First-principles data

gaseous CH3I, name: iodomethane
functional: binary-encounter-Bethe (BEB) theory on G0W0 levels//ωB97X-D3(BJ)
remark: not checked against measurements
electron-impact total ionization cross section (TICS) at 70 eV: 8.75 Å²
electron-impact total ionization cross section (TICS) at 100 eV: 8.11 Å²
electron-impact total ionization cross section (TICS) at 200 eV: 6.00 Å²
electron-impact total ionization cross section (TICS) at 500 eV: 3.34 Å²
electron-impact total ionization cross section (TICS) at 1000 eV: 1.98 Å²

gaseous Mo(O)H, name: hydridooxomolybdenum
functional: binary-encounter-Bethe (BEB) theory on G0W0 levels//ωB97X-D3(BJ)
remark: not checked against measurements
electron-impact total ionization cross section (TICS) at 70 eV: 7.59 Å²
electron-impact total ionization cross section (TICS) at 100 eV: 7.42 Å²
electron-impact total ionization cross section (TICS) at 200 eV: 6.01 Å²
electron-impact total ionization cross section (TICS) at 500 eV: 3.61 Å²
electron-impact total ionization cross section (TICS) at 1000 eV: 2.21 Å²

gaseous NbCl5(PMe3), name: pentachloro(trimethylphosphine)niobium
functional: binary-encounter-Bethe (BEB) theory on G0W0 levels//ωB97X-D3(BJ)
remark: not checked against measurements
electron-impact total ionization cross section (TICS) at 70 eV: 35.7 Å²
electron-impact total ionization cross section (TICS) at 100 eV: 34.0 Å²
electron-impact total ionization cross section (TICS) at 200 eV: 26.2 Å²
electron-impact total ionization cross section (TICS) at 500 eV: 15.0 Å²
electron-impact total ionization cross section (TICS) at 1000 eV: 8.97 Å²

gaseous PCl4, name: phosphorus tetrachloride
functional: binary-encounter-Bethe (BEB) theory on G0W0 levels//ωB97X-D3(BJ)
remark: not checked against measurements
electron-impact total ionization cross section (TICS) at 70 eV: 16.8 Å²
electron-impact total ionization cross section (TICS) at 100 eV: 16.0 Å²
electron-impact total ionization cross section (TICS) at 200 eV: 12.3 Å²
electron-impact total ionization cross section (TICS) at 500 eV: 6.96 Å²
electron-impact total ionization cross section (TICS) at 1000 eV: 4.15 Å²

gaseous Ru(allyl)I(CO)2, name: (allyl)dicarbonyliodoruthenium
functional: binary-encounter-Bethe (BEB) theory on G0W0 levels//ωB97X-D3(BJ)
remark: not checked against measurements
electron-impact total ionization cross section (TICS) at 70 eV: 25.4 Å²
electron-impact total ionization cross section (TICS) at 100 eV: 24.6 Å²
electron-impact total ionization cross section (TICS) at 200 eV: 19.5 Å²
electron-impact total ionization cross section (TICS) at 500 eV: 11.5 Å²
electron-impact total ionization cross section (TICS) at 1000 eV: 7.00 Å²

gaseous Se(SiH3), name: (silyl)selenium
functional: binary-encounter-Bethe (BEB) theory on G0W0 levels//ωB97X-D3(BJ)
remark: not checked against measurements
electron-impact total ionization cross section (TICS) at 70 eV: 9.06 Å²
electron-impact total ionization cross section (TICS) at 100 eV: 8.30 Å²
electron-impact total ionization cross section (TICS) at 200 eV: 6.02 Å²
electron-impact total ionization cross section (TICS) at 500 eV: 3.30 Å²
electron-impact total ionization cross section (TICS) at 1000 eV: 1.94 Å²

gaseous MoOS, name: oxosulfidomolybdenum
functional: binary-encounter-Bethe (BEB) theory on G0W0 levels//ωB97X-D3(BJ)
remark: not checked against measurements
electron-impact total ionization cross section (TICS) at 70 eV: 11.3 Å²
electron-impact total ionization cross section (TICS) at 100 eV: 10.8 Å²
electron-impact total ionization cross section (TICS) at 200 eV: 8.50 Å²
electron-impact total ionization cross section (TICS) at 500 eV: 4.97 Å²
electron-impact total ionization cross section (TICS) at 1000 eV: 3.01 Å²

gaseous TeI, name: tellurium monoiodide
functional: binary-encounter-Bethe (BEB) theory on G0W0 levels//ωB97X-D3(BJ)
remark: not checked against measurements
electron-impact total ionization cross section (TICS) at 70 eV: 11.1 Å²
electron-impact total ionization cross section (TICS) at 100 eV: 9.93 Å²
electron-impact total ionization cross section (TICS) at 200 eV: 7.01 Å²
electron-impact total ionization cross section (TICS) at 500 eV: 3.76 Å²
electron-impact total ionization cross section (TICS) at 1000 eV: 2.20 Å²

gaseous SiH(vinyl), name: hydrido(vinyl)silicon
functional: binary-encounter-Bethe (BEB) theory on G0W0 levels//ωB97X-D3(BJ)
remark: not checked against measurements
electron-impact total ionization cross section (TICS) at 70 eV: 9.55 Å²
electron-impact total ionization cross section (TICS) at 100 eV: 8.93 Å²
electron-impact total ionization cross section (TICS) at 200 eV: 6.71 Å²
electron-impact total ionization cross section (TICS) at 500 eV: 3.77 Å²
electron-impact total ionization cross section (TICS) at 1000 eV: 2.25 Å²

gaseous SnF(OH)2, name: fluorodihydroxotin
functional: binary-encounter-Bethe (BEB) theory on G0W0 levels//ωB97X-D3(BJ)
remark: not checked against measurements
electron-impact total ionization cross section (TICS) at 70 eV: 8.58 Å²
electron-impact total ionization cross section (TICS) at 100 eV: 8.70 Å²
electron-impact total ionization cross section (TICS) at 200 eV: 7.37 Å²
electron-impact total ionization cross section (TICS) at 500 eV: 4.57 Å²
electron-impact total ionization cross section (TICS) at 1000 eV: 2.83 Å²

gaseous PMe2(NEt2), name: (diethylamino)dimethylphosphine
functional: binary-encounter-Bethe (BEB) theory on G0W0 levels//ωB97X-D3(BJ)
remark: not checked against measurements
electron-impact total ionization cross section (TICS) at 70 eV: 24.9 Å²
electron-impact total ionization cross section (TICS) at 100 eV: 23.9 Å²
electron-impact total ionization cross section (TICS) at 200 eV: 18.6 Å²
electron-impact total ionization cross section (TICS) at 500 eV: 10.7 Å²
electron-impact total ionization cross section (TICS) at 1000 eV: 6.47 Å²

gaseous SeCl, name: selenium monochloride
functional: binary-encounter-Bethe (BEB) theory on G0W0 levels//ωB97X-D3(BJ)
remark: not checked against measurements
electron-impact total ionization cross section (TICS) at 70 eV: 7.79 Å²
electron-impact total ionization cross section (TICS) at 100 eV: 7.27 Å²
electron-impact total ionization cross section (TICS) at 200 eV: 5.42 Å²
electron-impact total ionization cross section (TICS) at 500 eV: 3.02 Å²
electron-impact total ionization cross section (TICS) at 1000 eV: 1.79 Å²

gaseous ReO2Br, name: bromodioxorhenium
functional: binary-encounter-Bethe (BEB) theory on G0W0 levels//ωB97X-D3(BJ)
remark: not checked against measurements
electron-impact total ionization cross section (TICS) at 70 eV: 11.4 Å²
electron-impact total ionization cross section (TICS) at 100 eV: 11.3 Å²
electron-impact total ionization cross section (TICS) at 200 eV: 9.24 Å²
electron-impact total ionization cross section (TICS) at 500 eV: 5.57 Å²
electron-impact total ionization cross section (TICS) at 1000 eV: 3.42 Å²

gaseous SiMeI2, name: diiodo(methyl)silicon
functional: binary-encounter-Bethe (BEB) theory on G0W0 levels//ωB97X-D3(BJ)
remark: not checked against measurements
electron-impact total ionization cross section (TICS) at 70 eV: 17.6 Å²
electron-impact total ionization cross section (TICS) at 100 eV: 16.1 Å²
electron-impact total ionization cross section (TICS) at 200 eV: 11.7 Å²
electron-impact total ionization cross section (TICS) at 500 eV: 6.43 Å²
electron-impact total ionization cross section (TICS) at 1000 eV: 3.79 Å²

gaseous HfI(NMe2)3, name: tris(dimethylamido)iodohafnium
functional: binary-encounter-Bethe (BEB) theory on G0W0 levels//ωB97X-D3(BJ)
remark: not checked against measurements
electron-impact total ionization cross section (TICS) at 70 eV: 36.5 Å²
electron-impact total ionization cross section (TICS) at 100 eV: 35.0 Å²
electron-impact total ionization cross section (TICS) at 200 eV: 27.2 Å²
electron-impact total ionization cross section (TICS) at 500 eV: 15.7 Å²
electron-impact total ionization cross section (TICS) at 1000 eV: 9.46 Å²

gaseous CH2=C=O, name: ketene
functional: binary-encounter-Bethe (BEB) theory on G0W0 levels//ωB97X-D3(BJ)
remark: not checked against measurements
electron-impact total ionization cross section (TICS) at 70 eV: 5.63 Å²
electron-impact total ionization cross section (TICS) at 100 eV: 5.64 Å²
electron-impact total ionization cross section (TICS) at 200 eV: 4.67 Å²
electron-impact total ionization cross section (TICS) at 500 eV: 2.83 Å²
electron-impact total ionization cross section (TICS) at 1000 eV: 1.74 Å²

gaseous SeMe(vinyl), name: methyl(vinyl)selenium
functional: binary-encounter-Bethe (BEB) theory on G0W0 levels//ωB97X-D3(BJ)
remark: not checked against measurements
electron-impact total ionization cross section (TICS) at 70 eV: 13.0 Å²
electron-impact total ionization cross section (TICS) at 100 eV: 12.3 Å²
electron-impact total ionization cross section (TICS) at 200 eV: 9.41 Å²
electron-impact total ionization cross section (TICS) at 500 eV: 5.35 Å²
electron-impact total ionization cross section (TICS) at 1000 eV: 3.20 Å²

gaseous LaCl2(NMe2), name: dichloro(dimethylamido)lanthanum
functional: binary-encounter-Bethe (BEB) theory on G0W0 levels//ωB97X-D3(BJ)
remark: not checked against measurements
electron-impact total ionization cross section (TICS) at 70 eV: 21.5 Å²
electron-impact total ionization cross section (TICS) at 100 eV: 20.5 Å²
electron-impact total ionization cross section (TICS) at 200 eV: 15.9 Å²
electron-impact total ionization cross section (TICS) at 500 eV: 9.12 Å²
electron-impact total ionization cross section (TICS) at 1000 eV: 5.47 Å²

gaseous Co(PF3)3, name: tris(trifluorophosphine)cobalt
functional: binary-encounter-Bethe (BEB) theory on G0W0 levels//ωB97X-D3(BJ)
remark: not checked against measurements
electron-impact total ionization cross section (TICS) at 70 eV: 20.4 Å²
electron-impact total ionization cross section (TICS) at 100 eV: 21.9 Å²
electron-impact total ionization cross section (TICS) at 200 eV: 20.1 Å²
electron-impact total ionization cross section (TICS) at 500 eV: 13.5 Å²
electron-impact total ionization cross section (TICS) at 1000 eV: 8.63 Å²

gaseous phenol
functional: binary-encounter-Bethe (BEB) theory on G0W0 levels//ωB97X-D3(BJ)
remark: not checked against measurements
electron-impact total ionization cross section (TICS) at 70 eV: 15.7 Å²
electron-impact total ionization cross section (TICS) at 100 eV: 15.4 Å²
electron-impact total ionization cross section (TICS) at 200 eV: 12.3 Å²
electron-impact total ionization cross section (TICS) at 500 eV: 7.26 Å²
electron-impact total ionization cross section (TICS) at 1000 eV: 4.42 Å²

gaseous Se(NH2), name: amidoselenium
functional: binary-encounter-Bethe (BEB) theory on G0W0 levels//ωB97X-D3(BJ)
remark: not checked against measurements
electron-impact total ionization cross section (TICS) at 70 eV: 7.45 Å²
electron-impact total ionization cross section (TICS) at 100 eV: 6.99 Å²
electron-impact total ionization cross section (TICS) at 200 eV: 5.29 Å²
electron-impact total ionization cross section (TICS) at 500 eV: 3.00 Å²
electron-impact total ionization cross section (TICS) at 1000 eV: 1.79 Å²

gaseous Zr(OMe)3(OSiMe3), name: trimethoxo(trimethylsiloxo)zirconium
functional: binary-encounter-Bethe (BEB) theory on Hartree-Fock orbitals with an ωB97M-V threshold
remark: not checked against measurements
electron-impact total ionization cross section (TICS) at 70 eV: 29.5 Å²
electron-impact total ionization cross section (TICS) at 100 eV: 29.3 Å²
electron-impact total ionization cross section (TICS) at 200 eV: 23.9 Å²
electron-impact total ionization cross section (TICS) at 500 eV: 14.3 Å²
electron-impact total ionization cross section (TICS) at 1000 eV: 8.73 Å²

gaseous EtSH, name: ethanethiol
functional: binary-encounter-Bethe (BEB) theory on G0W0 levels//ωB97X-D3(BJ)
remark: not checked against measurements
electron-impact total ionization cross section (TICS) at 70 eV: 10.3 Å²
electron-impact total ionization cross section (TICS) at 100 eV: 9.82 Å²
electron-impact total ionization cross section (TICS) at 200 eV: 7.54 Å²
electron-impact total ionization cross section (TICS) at 500 eV: 4.30 Å²
electron-impact total ionization cross section (TICS) at 1000 eV: 2.58 Å²

gaseous SiCl(OMe), name: chloro(methoxo)silicon
functional: binary-encounter-Bethe (BEB) theory on G0W0 levels//ωB97X-D3(BJ)
remark: not checked against measurements
electron-impact total ionization cross section (TICS) at 70 eV: 11.3 Å²
electron-impact total ionization cross section (TICS) at 100 eV: 10.9 Å²
electron-impact total ionization cross section (TICS) at 200 eV: 8.56 Å²
electron-impact total ionization cross section (TICS) at 500 eV: 4.97 Å²
electron-impact total ionization cross section (TICS) at 1000 eV: 3.00 Å²